DFT results

DFT-LDA gives AgKCl3 in No. 167 (remark: without LO-TO splitting) a highest zone-center phonon of 312 cm⁻¹.
GAM predicts that CuAg2FrS2 in No. 12 (remark: without LO-TO splitting) has a highest zone-center phonon of 368 cm⁻¹.